{"compound": "O vacancy with added NH near the interface of HfO2/SiO2 on Si0.75Ge0.25(001) strained to Si", "system": "interface 1: top Si0.75Ge0.25(001) face/a-SiO2, site 0.1 Å into the SiO2", "method": "DFT-r2SCAN", "remark": "one site in one model; shallow levels aren't counted", "defect charge q stable over the whole Si0.75Ge0.25 bandgap [e]": 0.00}
{"compound": "O dangling bond (backed by one Si) near the interface of SiO2 on Si0.75Ge0.25(110) strained to Si", "system": "5.8 Å from interface 1 on the amorphous SiO2 side", "method": "DFT-r2SCAN", "remark": "one site in one model; shallow levels aren't counted", "defect charge q stable over the whole Si0.75Ge0.25 bandgap [e]": -1}